Calculated properties

Calculations on the gas-phase reaction ReCp(CO)2(NCMe) → ReCp(CO)2 + MeCN (NCMe: acetonitrile) with r2SCAN-D4//PBE0-D3(BJ) (remark: not checked against measurements) yield a BDE_298 of 187.3 kJ mol⁻¹.
With CCSD(T)//PBE0-D3(BJ), we obtain for the gas-phase reaction CdF2 → CdF + F a BDE_298 of 427.1 kJ mol⁻¹.
Calculations on the gas-phase reaction Ga(nBu)Cl2 → GaCl2 + nBu with r2SCAN-D4//PBE0-D3(BJ) (remark: not checked against measurements) yield a BDE_298 of 278.7 kJ mol⁻¹.
With ωB97M-V//PBE0-D3(BJ), we obtain for the gas-phase reaction Zr(OH)4 → Zr(OH)3 + OH (remark: not checked against measurements) a BDE_298 of 519.2 kJ mol⁻¹, a reaction Gibbs free energy at 298 K and 1 bar of 482 kJ mol⁻¹, a reaction Gibbs free energy at 500 K and 1 bar of 457 kJ mol⁻¹ and a reaction Gibbs free energy at 700 K and 1 bar of 433 kJ mol⁻¹.
Calculations on the gas-phase reaction NiCl2(tmeda) → NiCl(tmeda) + Cl (tmeda: tetramethylethylenediamine) with ωB97M(2)//PBE0-D3(BJ) (remark: far from the other functionals) yield a BDE_298 of 314.6 kJ mol⁻¹.
With CCSD(T)//PBE0-D3(BJ), we obtain for the gas-phase reaction GeH2(CO) → GeH2 + CO (remark: not checked against measurements) a BDE_298 of 63.5 kJ mol⁻¹.
With ωB97M(2)//PBE0-D3(BJ), we obtain for the gas-phase reaction V(CF3)4 → V(CF3)3 + CF3 (remark: the functionals disagree widely; a species has a lower, rearranged form) a BDE_298 of 254.9 kJ mol⁻¹.
Calculations on the gas-phase reaction V(NEtMe)4 → V(NEtMe)3 + NEtMe with r2SCAN-D4//PBE0-D3(BJ) (remark: not checked against measurements) yield a BDE_298 of 284.0 kJ mol⁻¹.
Calculations on the gas-phase reaction Ga(iPr-fmd) → Ga + iPr-fmd (iPr-fmd: N,N'-diisopropylformamidinato) with PBE0-D3(BJ) (remark: not checked against measurements) yield a BDE_298 of 344.3 kJ mol⁻¹ and a ΔS(298 K, 1 bar) for the reaction of 134 J/(mol K).
With PBE0-D3(BJ), we obtain for the gas-phase reaction SF5 → SF4 + F (remark: not checked against measurements) a BDE_298 of 175.3 kJ mol⁻¹ and a ΔS(298 K, 1 bar) for the reaction of 145 J/(mol K).
Calculations on the gas-phase reaction AlCl2(NHMe) → AlCl2 + NHMe with ωB97M-V//PBE0-D3(BJ) (remark: not checked against measurements) yield a BDE_298 of 420.6 kJ mol⁻¹, a reaction Gibbs free energy at 298 K and 1 bar of 369 kJ mol⁻¹, a reaction Gibbs free energy at 500 K and 1 bar of 333 kJ mol⁻¹ and a reaction Gibbs free energy at 700 K and 1 bar of 298 kJ mol⁻¹.
Calculations on the gas-phase reaction WF5(NEt2) → WF5 + NEt2 with ωB97M(2)//PBE0-D3(BJ) (remark: not checked against measurements) yield a BDE_298 of 316.6 kJ mol⁻¹.